DFT results

| Formula | Symmetry | System | Method | Bulk modulus [GPa] |
|---|---|---|---|---|
| LaAs | Fm-3m | in the unit cell of LaSb | PET-OMat-S (machine-learned potential) | 29 |